r²SCAN on HSE06 geometries predicts that a defect pair of a lattice vacancy and substitutional Si in diamond (C) (charge -1, spin 1/2, about C2h symmetry, nucleus: C with 3 C at 1.52 to 1.56 Å and 1 Si at 1.95 Å, 2.68 Å from the atom with the most spin, mean of 2 alike) (remark: in a test radical the isotropic part was over 25% off the all-electron value) has a ¹³C Fermi contact term a of -7.86 MHz and a b(¹³C) (where A∥ = a + 2b) of -0.47 MHz. binary-encounter-Bethe (BEB) theory on G0W0 levels//ωB97X-D3(BJ) gives gaseous PhNO2 (name: nitrobenzene) (remark: not checked against measurements) an E(σ_max) for electron-impact ionization of 82 eV. LAK on r²SCAN geometries gives Sb-doped Zn2SnO4 (P4122), 12.5% Sb_Sn, 1.5×10²¹ cm⁻³ (neutral dopants arranged periodically, fixed undoped r2SCAN cell, without spin-orbit interaction) (remark: not checked against measurements) a Fermi level relative to the conduction band minimum in the rigid-band model of the undoped host with the same number of electrons of 1.361 eV and a N(EF) of the undoped host with rigid bands filled to the same electron concentration of 2.2e+21 per eV per cm³. LAK on r²SCAN geometries predicts that a Zn atom (neighbours O at 1.92, 1.94 and 1.95 Å; H at 1.71 Å; nearest metal Zn at 2.92 Å; 1.71 Å from the defect) at interstitial H (charge -1; as H on metal; nearest metals Zn at 1.7 Å, Zn at 1.7 Å, Zn at 1.7 Å, Zn at 3.3 Å and Zn at 3.4 Å) in amorphous In-Zn oxide (In:Zn = 1:5) (remark: such values missed their lab check; a learned potential made the glass; usually not the lowest form at this charge; the sign means little, as η is near 1) has a ⁶⁷Zn quadrupolar coupling constant C_Q of 21.2 MHz and a η (EFG) of 0.90. ωB97M-V//ωB97X-D3(BJ) gives the reaction AlH(CH3)2 + HN(CH3)2 → AlH(N(CH3)2)(CH3) + CH4 in the gas phase an Eckart tunneling correction factor for the highest transition state at 100 °C of 2.8, an Eckart tunneling correction factor for the highest transition state at 200 °C of 2, an Eckart tunneling correction factor for the highest transition state at 300 °C of 1.6 and an Eckart tunneling correction factor for the highest transition state at 400 °C of 1.4. r²SCAN ΔSCF on r²SCAN+rVV10 geometries predicts that an O atom (in a molecule with no bond to the surface; bonded to C and Hf; O-C 1.39 Å, O-Hf 1.93 Å; one of 3 alike) of intact adsorbed Hf(OMe)4 on Ru(0001) with 1 ML of H in fcc sites (0.99 nm⁻² coverage) (remark: not checked against measurements) has an initial-state part of the O 1s shift (relative to O bonded to C and Hf in gaseous Hf(OMe)4, after adding the adsorbate-free surface's work function) of 0.72 eV. rev-vdW-DF2//r²SCAN+rVV10 predicts that the reaction O-In(acac)2* + H2O → O-In(OH)(acac)* + Hacac (co-reactant's ligand exchange; following O-H* + In(acac)3 → O-In(acac)2* + Hacac; the grafted In is bonded to one O and one OH of the surface) on hydroxylated rutile SnO2(110), with 4.7 terminal OH and 4.7 bridging OH per nm² (1.29 nm² cell) (remark: r2SCAN+rVV10 missed its lab check on barriers; a higher saddle may lie on the way; other bonds change too; sensitive to the slab's thickness) has a backward barrier from the adsorbed products of 0.54 eV and an effective energy barrier including the desorption step (largest climb from any state to any later state) of 1.15 eV. r²SCAN gives a Ga atom (bonded to 4 O; 3.96 Å from the defect) at an O vacancy (charge +2; the missing O was bonded to 3 Ga; nearest metals Ga at 2.2 Å, Ga at 2.5 Å, Ga at 2.5 Å, Ga at 3.0 Å and Ga at 3.6 Å) in amorphous Ga2O3 (remark: such values missed their lab check; a learned potential made the glass; the sign means little, as η is near 1) a gallium-71 quadrupolar coupling C_Q of 18.7 MHz and a η (EFG) of 0.96.